First-principles data

LaY3O6 (lanthanum yttrium oxide) in #206 by DFT-r2SCAN => rms displacement along one axis at 0 K (La) 0.033 Å, rms displacement along one axis at 0 K (Y) 0.034 Å, rms displacement along one axis at 0 K (O) 0.056 Å
Mn-Co-Al compound Mn2CoAl in #216 by DFT-r2SCAN => rms displacement along one axis at 0 K (Mn) 0.040 Å, rms displacement along one axis at 0 K (Co) 0.039 Å, rms displacement along one axis at 0 K (Al) 0.048 Å
BaGaAlSe4 (barium gallium aluminum selenide) in #125 by r2SCAN+rVV10 => rms displacement along one axis at 0 K (Ba) 0.043 Å, rms displacement along one axis at 0 K (Ga) 0.045 Å, rms displacement along one axis at 0 K (Al) 0.052 Å, rms displacement along one axis at 0 K (Se) 0.045 Å
Sr2Ag2TeSeF2 in P4mm by DFT-r2SCAN => rms displacement along one axis at 0 K (Ag) 0.051 Å, rms displacement along one axis at 0 K (Sr) 0.043 Å, rms displacement along one axis at 0 K (Te) 0.040 Å, rms displacement along one axis at 0 K (Se) 0.045 Å, rms displacement along one axis at 0 K (F) 0.064 Å
KHoMo2O8 (potassium holmium molybdenum oxide) in #60 by DFT-r2SCAN => rms displacement along one axis at 0 K (K) 0.065 Å, rms displacement along one axis at 0 K (Ho) 0.033 Å, rms displacement along one axis at 0 K (Mo) 0.037 Å, rms displacement along one axis at 0 K (O) 0.062 Å
Mg2ZnMnO4 (magnesium zinc manganese oxide) in #121 by r2SCAN+U => rms displacement along one axis at 0 K (Mg) 0.050 Å, rms displacement along one axis at 0 K (Zn) 0.042 Å, rms displacement along one axis at 0 K (Mn) 0.045 Å, rms displacement along one axis at 0 K (O) 0.055 Å
BaCu2Si2O7 in #62 by DFT-r2SCAN => rms displacement along one axis at 0 K (Ba) 0.039 Å, rms displacement along one axis at 0 K (Cu) 0.041 Å, rms displacement along one axis at 0 K (Si) 0.042 Å, rms displacement along one axis at 0 K (O) 0.058 Å
yttrium(III) telluride in #12 by r2SCAN+rVV10 => rms displacement along one axis at 0 K (Y) 0.042 Å, rms displacement along one axis at 0 K (Te) 0.040 Å
Sc5SiS4 in I4/m by DFT-r2SCAN => rms displacement along one axis at 0 K (Sc) 0.047 Å, rms displacement along one axis at 0 K (Si) 0.046 Å, rms displacement along one axis at 0 K (S) 0.048 Å
rhodium vanadate in #63 by DFT-r2SCAN => rms displacement along one axis at 0 K (Rh) 0.030 Å, rms displacement along one axis at 0 K (V) 0.036 Å, rms displacement along one axis at 0 K (O) 0.055 Å
FeZrTe in F-43m by DFT-r2SCAN => rms displacement along one axis at 0 K (Fe) 0.038 Å, rms displacement along one axis at 0 K (Zr) 0.034 Å, rms displacement along one axis at 0 K (Te) 0.031 Å
TlCoUS3 in Cmcm by DFT-r2SCAN => rms displacement along one axis at 0 K (Tl) 0.053 Å, rms displacement along one axis at 0 K (Co) 0.048 Å, rms displacement along one axis at 0 K (U) 0.031 Å, rms displacement along one axis at 0 K (S) 0.053 Å
Zn2GaPN4 in I-4 by DFT-r2SCAN => rms displacement along one axis at 0 K (Zn) 0.039 Å, rms displacement along one axis at 0 K (Ga) 0.035 Å, rms displacement along one axis at 0 K (P) 0.036 Å, rms displacement along one axis at 0 K (N) 0.048 Å
PdB2O4 in #122 by DFT-r2SCAN => rms displacement along one axis at 0 K (Pd) 0.031 Å, rms displacement along one axis at 0 K (B) 0.047 Å, rms displacement along one axis at 0 K (O) 0.047 Å
AlMoO3 (aluminum molybdenum oxide) in #11 by r2SCAN+U => rms displacement along one axis at 0 K (Al) 0.042 Å, rms displacement along one axis at 0 K (Mo) 0.032 Å, rms displacement along one axis at 0 K (O) 0.052 Å
Rb2KTl3Cl6 (rubidium potassium thallium chloride) in #12 by r2SCAN+rVV10 => rms displacement along one axis at 0 K (Rb) 0.056 Å, rms displacement along one axis at 0 K (K) 0.067 Å, rms displacement along one axis at 0 K (Tl) 0.048 Å, rms displacement along one axis at 0 K (Cl) 0.071 Å